Calculated properties

PBEsol at r2SCAN's lattice gives a nearest-neighbor V_Zn–Si_Ga pair in InGaZnO4 (P2/m) (Ga and Zn ordered in rows, charge -1, C1 symmetry, local vibrational mode: the 2nd highest of 4, mainly a stretch of O-Si) (remark: its lab check passed, but had no case like this) a harmonic vibrational wavenumber of 839 cm-1.